Q: What does ωB97M-V//ωB97X-D3(BJ) give for the gas-phase dissociative ionization e⁻ + BH3(NCMe) → BH3⁺ + MeCN + 2 e⁻ (NCMe: acetonitrile) (remark: not checked against measurements)?
A: The 0 K thermochemical threshold energy is 12.70 eV.

Task: estimate the harmonic transition-state theory on optB88-vdW//rev-vdW-DF2 result for the decomposition of adsorbed SiIOCH(CH2N(CH3)2)(CH3) to adsorbed dmap and SiI on Ni-terminated δ-phase Ni2Si(100) (lattice parameters b < a < c) (dmap: 1-dimethylamino-2-propoxide) (remark: the same calculation in rev-vdW-DF2 missed its lab check on barriers; a bond is so stretched that an adsorbate may be little more than its pieces; further bonds break past the saddle).
Answer: log10 of the reverse rate constant in s⁻¹ at 300 °C, per site at unit coverages 6.6

Task: estimate the DFT-r2SCAN result for an O atom (bonded to 1 In and 2 Ga; 2.54 Å from the defect) at an O vacancy holding one H (charge -1; as H on metal; the missing O was bonded to 1 In and 2 Ga; nearest metals In at 1.5 Å, Ga at 1.7 Å, Ga at 2.7 Å, Ga at 3.5 Å and In at 3.7 Å) in a-In-Ga-O (cation ratio In:Ga = 1:1) (remark: not checked against measurements; a learned potential made the glass; metals trap two of the electrons, and in HSE06 such forms are almost never as stable as charge +1; without the cell's charged background, about 0.2 eV higher per unit of positive charge; with the core hole its sign may differ).
Answer: initial-state chemical shift of the O 1s binding energy from its mean in the defect-free film 0.03 eV and change in the atom's initial-state O 1s binding energy on introducing the defect 0.05 eV

Task: estimate the transition-state theory on ωB97M-V//r²SCAN+rVV10 result for the reaction N-H* + HfCl4 → N-HfCl3* + HCl at a full inhibitor layer of butyltrihydroxysilane (bound by Si(nBu)(OH)3 + NH2* → SiC4H11O3* + NH3; 3.4 per nm²) on amorphous Si3N4, surface groups: 4.3 NH2/nm² + 4.3 NH/nm² (10 Pa gas pressure, 1.16 nm² cell) (remark: not checked against measurements; an unconfirmed saddle; its edge-sharing tetrahedra may be unusually reactive; one patch of a glass that a learned potential made; the slab has a lower form; with estimated vibrations).
Answer: log10 of the forward rate constant from the adsorbed state (s⁻¹) at 250 °C -10.0

Task: estimate the ωB97M-V/SMD//B3LYP-D4 with no outer waters result for aqueous [Zn(NH3)2(OH)(H2O)2]⁺ (trigonal bipyramidal, singlet).
Answer: Zn-NH3 bond order (Wiberg) 0.18, WBI of the Zn–O(hydroxide) bond 0.24, smallest Wiberg bond order among the Zn–OH2 bonds 0.06 and highest WBI among the Zn–H2O bonds 0.07

Task: estimate the DFT-r2SCAN result for an In atom (with a share of the trapped electrons; neighbours O at 2.12, 2.13, 2.16 and 2.26 Å; nearest metal Zn at 3.07 Å; 1.88 Å from the defect) at an O vacancy (charge 0; the missing O was bonded to 3 In; nearest metals In at 1.8 Å, In at 1.9 Å, In at 2.5 Å, In at 3.2 Å and Zn at 3.5 Å) in amorphous In-Ga-Zn oxide (In:Ga:Zn = 2:1:2) (remark: a learned potential made the glass).
Answer: number of s electrons gained within the atom's sphere on introducing the defect 0.06

Q: What does RPBE on rescaled rev-vdW-DF2 geometries give for one hafnium atom incorporated on the cobalt sublattice of CoSi at 0.9 Å below the Co/Si-terminated (100) face (remark: the same calculation in rev-vdW-DF2 missed its lab check on pure metals)?
A: The E_segr from a like site at 4.3 Å depth to this site (negative if exothermic) is -2.41 eV.

Task: estimate the HISS + transition-state theory with r²SCAN prefactors result for oxygen vacancy in amorphous indium–gallium–zinc oxide (In:Ga:Zn atomic ratio 1:2:1) (sample #4, 171 atoms) (remark: a learned potential made the glass; not checked against measurements; corrected for the glass's own relaxation).
Answer: log10 D (cm²/s) at 100 °C, q = +2 -27.6, log10 D (cm²/s) at 200 °C, q = +2 -22.2, log10 D (cm²/s) at 300 °C, q = +2 -18.6 and log10 D (cm²/s) at 400 °C, q = +2 -16.1